First-principles data

ZnAl4O7 (C2/c, #15) by r²SCAN → frequency of the highest polar LO mode 975 cm⁻¹
MgNiCoF6 (P-31c, #163) by r2SCAN+U and HSE06 → frequency of the highest polar LO mode 574 cm⁻¹
Ag2CdGeS4 (I-42m) by r²SCAN → frequency of the highest polar LO mode 392 cm⁻¹
Au3NbTe2Se2 (Cmm2) by r2SCAN and r2SCAN+rVV10 → frequency of the highest polar LO mode 275 cm⁻¹
CeH2CP2O6 (C2/m, #12) by r2SCAN+U → frequency of the highest polar LO mode 3081 cm⁻¹
Ge3(PO4)F3 (P1, #1) by r²SCAN → frequency of the highest polar LO mode 1119 cm⁻¹
PtAsP (P213) by r²SCAN → frequency of the highest polar LO mode 417 cm⁻¹
BaZnPF (P4/nmm, #129) by r²SCAN → frequency of the highest polar LO mode 366 cm⁻¹
ZnSnP2O7 (P-1, #2) by r²SCAN → frequency of the highest polar LO mode 1229 cm⁻¹
low-temperature chromium triiodide by r2SCAN+U+rVV10 and HSE06 → frequency of the highest polar LO mode 256 cm⁻¹
Mg2FeRuO6 (R3, #146) by r2SCAN+U and HSE06 → frequency of the highest polar LO mode 755 cm⁻¹
MoO(P2O7) (C2/m) by r2SCAN and r2SCAN+rVV10 → frequency of the highest polar LO mode 1363 cm⁻¹
CuMg2GaSe4 (I-42m, #121) by r²SCAN → frequency of the highest polar LO mode 342 cm⁻¹
Ti2VO4 (Fdd2, #43) by r2SCAN+U and HSE06 → frequency of the highest polar LO mode 727 cm⁻¹
MgZn2F6 (P4_2/mnm, #136) by r²SCAN → frequency of the highest polar LO mode 554 cm⁻¹
Ca5SnS6 (C2/m) by r²SCAN → frequency of the highest polar LO mode 333 cm⁻¹
skippenite (Bi2TeSe2) by r2SCAN and r2SCAN+rVV10 → frequency of the highest polar LO mode 166 cm⁻¹
POF (P21) by r2SCAN and r2SCAN+rVV10 → frequency of the highest polar LO mode 1000 cm⁻¹
PdTeI2 (P-1, #2) by r2SCAN and r2SCAN+rVV10 → frequency of the highest polar LO mode 205 cm⁻¹
potassium pentafluoroantimonate(III) (Cmcm, #63) by r²SCAN (remark: has imaginary modes) → frequency of the highest polar LO mode 571 cm⁻¹
NaBaP3O6N3H3 (C2/m, #12) by r²SCAN → frequency of the highest polar LO mode 3453 cm⁻¹
Ag2NiFeF7 (Imma) by r2SCAN+U and HSE06 → frequency of the highest polar LO mode 585 cm⁻¹
Gd3NiAlS7 (P6_3, #173) by r2SCAN and HSE06 → frequency of the highest polar LO mode 499 cm⁻¹
Y2ZnS4 thiospinel by r²SCAN → frequency of the highest polar LO mode 345 cm⁻¹